Simulation summary

formula & symmetry & case & method & remark & result \\
\hline
Ca-Mg-In compound Ca$_2$Mg$_3$In$_2$ & No. 2 & - & PET-MAD-S 1.6 (machine-learned potential) & - & volume 27.1 Å³ per atom \\
rubidium calcium chloride (RbCaCl$_3$) & No. 127 & (100)-oriented surface, film thickness 7.4 Å & DFT-r2SCAN & - & electron affinity 1.49 eV \\
half-Heusler ZrRuSb & - & (110)-oriented surface, film thickness 11.1 Å & DFT-r2SCAN & - & work function 3.87 eV \\
cesium potassium iodide Cs$_2$KI$_3$ & No. 164 & (10$\bar{1}$0)-oriented surface, film thickness 13.6 Å & EV93 & - & calculated smallest direct gap 3.069 eV \\
sodium lithium strontium phosphide Na$_2$Li$_2$SrP$_2$ & No. 166 & (11$\bar{2}$0)-oriented surface, film thickness 11.1 Å & DFT-r2SCAN & - & surface energy 0.73 J/m² \\
MgCdSSe & No. 6 & (010)-oriented surface, film thickness 18.7 Å & mBEEF & - & ionization energy 6.48 eV \\
rubidium lanthanum chloride Rb$_3$LaCl$_6$ & No. 12 & - & DFT-PBEsol & - & volume 36.3 Å³ per atom \\
cesium chromium telluride CsCrTe$_2$ & No. 166 & (11$\bar{2}$0)-oriented surface, film thickness 6.2 Å & r2SCAN+rVV10 & - & largest spin moment on one atom 3.598 μB \\
Mg3In & P63/mmc & Sn substituting for In, 1 in 12 & rVV10 & - & density of states within about 0.4 eV of the Fermi level 0.440 states/eV per atom \\
Mg-Sc-Ga compound MgScGa & No. 194 & neutral $\mathrm{Va_{Ga}}$, supercell size: 36 atoms & DFT-HSE06 & - & density of states within about 0.4 eV of the Fermi level 0.313 states/eV per atom \\
indium gallium aluminum phosphide InGa$_2$AlP$_4$ & No. 156 & - & PET-OMat-S+D3(BJ) (machine-learned potential) & - & formation energy -0.36 eV per atom \\
scandium aluminum nitride Sc$_5$AlN$_6$ & No. 164 & neutral $\mathrm{O_{i}}$, supercell size: 48 atoms & DFT-r2SCAN & - & calculated widest gap near the Fermi level 0.410 eV; calculated gap between filled and empty levels 0.410 eV \\
BaCd2 & Imma & (110) surface, 8.8 Å film & DFT-HSE06 & - & calculated band gap 0.00 eV \\
1T-vanadium disulfide & - & $\mathrm{Sn_{V}}$, 1-in-9 replacement & rVV10 & - & density of states within about 0.4 eV of the Fermi level 0.643 states/eV per atom; largest spin moment on one atom 0.001 μB; spin polarisation near the Fermi level 4.22 % \\
Pt-Pd-Ni compound Pt$_4$Pd$_7$Ni & No. 164 & $\mathrm{Co_{Pd}}$ (site 3 of 4), x_Co = 14.3% & optB88-vdW & - & density of states within about 0.4 eV of the Fermi level 1.610 states/eV per atom; spin polarisation near the Fermi level -15.51 %; net spin moment of the cell 3.185 μB; largest spin moment on one atom 1.864 μB \\
barium magnesium hydride Ba$_2$MgH$_6$ & No. 225 & (111)-oriented surface, film thickness 13.8 Å & DFT-HSE06 & - & calculated smallest direct gap 3.653 eV \\
Ga6Te5Se & - & sheet & mBEEF & doubtful & electron affinity 3.73 eV \\
gallium aluminum arsenide GaAl$_6$As$_7$ & No. 119 & neutral $\mathrm{Li_{i}}$, 28-atom simulation cell, with respect to the elemental phases & r2SCAN+D3(BJ) & doubtful: it includes the strain energy of another functional's geometry & formation energy 0.46 eV \\
GeSbTe & No. 52 & ultrathin sheet, layer count 1 & rVV10 & - & electron affinity 4.06 eV \\
Ba2ScBiO2Te3 & Cm & - & DFT-r2SCAN & - & electron effective mass 0.82 electron masses \\
iridium cobalt germanide IrCoGe$_2$ & No. 123 & (110)-oriented surface, film thickness 4.1 Å & DFT-PBEsol & - & density of states within about 0.2 eV of the Fermi level 0.950 states/eV per atom; spin polarisation near the Fermi level -42.08 %; largest spin moment on one atom 0.993 μB \\
Ta-V-Mo compound TaV$_8$Mo & No. 12 & - & DFT-HSE06 & - & density of states within about 0.4 eV of the Fermi level 0.975 states/eV per atom; energy of mixing from V9Mo and Ta9Mo in the C2/m structure 16.15 meV/atom \\
cesium gold cadmium oxide Cs$_2$AuCdO & No. 11 & - & SevenNet-0 (machine-learned potential) & doubtful: it relaxed to a cell whose proportions differ from the given one's by over 8%; without LO-TO splitting & highest zone-center phonon 363 cm⁻¹ \\
indium phosphate (InPO$_4$) & No. 141 & neutral $\mathrm{Va_{P}}$, supercell size: 36 atoms & DFT-r2SCAN & - & mean outward shift of the defect site's first shell of neighbours -0.312 Å; largest shift of a host atom 1.431 Å \\
rubidium chromium selenide RbCrSe$_2$ & No. 166 & (11$\bar{2}$0)-oriented surface, film thickness 5.7 Å & PBEsol+DMFT & - & largest lasting moment of a d shell in the paramagnet 3.379 μB; largest instantaneous moment of a d shell 3.603 μB \\
ZrAuAl2 & Cmcm & (010) surface, 15.3 Å film & r2SCAN+SOC & doubtful: it includes the strain energy of another functional's geometry & surface energy 1.74 J/m² \\
Ba-Pt-Zn compound BaPt$_2$Zn$_2$ & No. 139 & neutral $\mathrm{Pt_{i}}$, supercell size: 25 atoms & r2SCAN+SOC & - & density of states within about 0.4 eV of the Fermi level 0.350 states/eV per atom \\
hafnium molybdenum tin selenide HfMoSn$_2$Se$_8$ & No. 12 & - & DFT (LDA) & not the ground state & calculated band gap 0.00 eV \\
Ti-Mo-Co compound Ti$_4$MoCo$_3$ & No. 123 & (110)-oriented surface, film thickness 10.7 Å & HSE12 & - & density of states within about 0.2 eV of the Fermi level 0.353 states/eV per atom \\
Ta3B2 & P4/mbm & - & r2SCAN+SOC & - & density of states within about 0.4 eV of the Fermi level 0.274 states/eV per atom \\
titanium dibromide (TiBr$_2$) & No. 12 & neutral $\mathrm{Ti_{i}}$, supercell size: 36 atoms & GAM & - & net spin moment of the cell 2.078 μB; largest spin moment on one atom 1.698 μB \\
lead iron hafnium oxide PbFe$_2$HfO$_6$ & No. 38 & neutral $\mathrm{Va_{O}}$ (next to 2 Fe and 1 Hf), supercell size: 30 atoms & DFT-r2SCAN & not the ground state & net spin moment of the cell 28 μB; largest spin moment on one atom 4.029 μB \\